DFT results

Crystal, Symmetry, System, Method, Remark, Result
Ti6MoCo5, Immm, "Hf replacing Ti (HfTi) (8-fold site), 1 in 12", PBEsol, -, substitution energy 0.27 eV
In2Al3P2As3, Imm2, "(100) surface, 6.1 Å film", PBEsol, -, electron affinity 4.97 eV
body-centered cubic Mo, -, "substitutional Ce (CeMo), 1 in 32", MACE-MPA-0 (machine-learned potential), -, substitution energy 1.39 eV
BaAuIn2Ge, I4mm, "neutral In vacancy, 25-atom cell", rev-vdW-DF2, -, density of states within about 0.4 eV of the Fermi level 0.359 states/eV per atom
Ca3Ni7B2, C2/m, "Fe replacing Ni (FeNi) (12-fold site), 1 in 21", PBEsol, -, substitution energy 0.96 eV
SrAs3, C2/m, "Ge replacing As (GeAs) (6-fold site), 2.08% Ge", r2SCAN, -, lattice constant a 9.673 Å; lattice constant b 7.693 Å; lattice constant c 5.940 Å; mean distance from the doped site to its 2 nearest neighbours 2.471 Å; change in volume per atom -0.070 %
SrPd2Bi2, P-1, "neutral native Pd interstitial (Pd_i), 30-atom cell", rev-vdW-DF2, -, density of states within about 0.4 eV of the Fermi level 0.464 states/eV per atom
BaPt2Ga2, P4/nmm, "(100) face, 6.7 Å film", r2SCAN, -, computed band gap 0.00 eV
In3AlAs2Sb2, R3m, "Mg replacing In (MgIn) (next to 4 Sb), 16.7% Mg", HSE06, -, computed gap between filled and empty levels 0.000 eV
Pd8Si2S, P-1, "neutral Pd-on-Si antisite, 33-atom cell", PBEsol, doubtful: it relaxed to a cell whose proportions differ from the given one's by over 8%, density of states within about 0.4 eV of the Fermi level 0.512 states/eV per atom
Zr2AgS4, I41/amd, "neutral Zr vacancy defect (VZr), 28-atom cell", revTPSS, -, density of states within about 0.4 eV of the Fermi level 0.054 states/eV per atom
Y2Al, Pnma, -, mBEEF, doubtful: it includes the strain energy of another functional's geometry, formation energy -0.35 eV per atom
Ir3Pt, R-3m, "(11-20) surface, 5.5 Å film", r2SCAN, -, mean distance to the nearest neighbour 2.551 Å; distance between the film's outermost nuclei 4.051 Å; shortest distance between two atoms 2.523 Å
Ti5Rh3, P63/mcm, "Mo replacing Ti (MoTi) (8-fold site), 1 in 20", r2SCAN, -, substitution energy 0.68 eV
UPtIn, P-62m, "(10-10) surface, 12.6 Å film", PBEsol, -, net magnetic moment 0.77 μB per atom
Ta7Mo, I4/mmm, -, EAM (force field), -, volume 17.6 Å³ per atom